Q: What does HSE give for Na3RbAg2Bi2 (Pm, #6)?
A: The average nearest-neighbor distance at the 15-coordinate Na site is 3.789 Å.